Simulation summary

| compound | space group | method | average Bader volume per V atom [Å3] | average Bader volume per W atom [Å3] | average Bader volume per Ir atom [Å3] |
|---|---|---|---|---|---|
| hexagonal Ir$_6$WV | P-6m2, No. 187 | r²SCAN | 8.6 | 11.8 | 15.5 |